DFT results

Q: What does r²SCAN give for a B_{C} center in CsAuC2 (P4/mmm) (1 in 32)?
A: The net spin moment of the cell is 1 μB and the largest spin moment on one atom is 0.188 μB.

Task: estimate the SOGGA result for a Pd_{In} center in zinc-blende indium monoantimonide (F-43m) (1 in 16) (remark: doubtful).
Answer: net spin moment of the cell 0.006 μB and largest spin moment on one atom 0.000 μB

Task: estimate the vdW-DF-cx result for a Co_{Ge} center in orthorhombic perovskite zinc metagermanate (1 in 8).
Answer: net spin moment of the cell 1 μB and largest spin moment on one atom 0.658 μB

Q: What does MS1 give for a neutral W vacancy (site 2 of 2) in CuInW2O8 (P2) (24-atom cell)?
A: The net spin moment of the cell is 4 μB and the largest spin moment on one atom is 0.918 μB.

Task: estimate the PBEsol result for a V_{Al}× center in Ca2AlGeP (P21/m) (30-atom cell) (remark: doubtful: it relaxed to a cell whose proportions differ from the given one's by over 8%).
Answer: net spin moment of the cell 0.108 μB and largest spin moment on one atom 0.021 μB

Task: estimate the PBEsol result for a Co_{i}× center in BaOsCoO6 (P312) (27-atom cell).
Answer: net spin moment of the cell 0.000 μB and largest spin moment on one atom 0.000 μB

Task: estimate the LDA result for a Ni_{Cr} center in chromium antimony triselenide (CrSbSe3) (Pnma) (1 in 8).
Answer: net spin moment of the cell 20 μB and largest spin moment on one atom 3.334 μB

Q: What does PBEsol+SOC give for a neutral Rh interstitial in half-Heusler HfRhAs (F-43m) (24-atom cell)?
A: The net spin moment of the cell is 1.06 μB, the largest spin moment on one atom is 0.452 μB and the largest orbital moment on one atom, in size is 0.057 μB.